{"compound": "orthorhombic CaCu5P2", "space_group": "#71", "method": "r2SCAN meta-GGA", "absorption of a small sphere in water (400 to 700 nm) [μm²/μm³]": 16, "absorption of a small sphere in water (700 to 1350 nm) [μm²/μm³]": 12}
{"compound": "LaPd2Sn2", "space_group": "P21/m", "method": "r2SCAN meta-GGA", "absorption of a small sphere in water (400 to 700 nm) [μm²/μm³]": 24, "absorption of a small sphere in water (700 to 1350 nm) [μm²/μm³]": 6.9}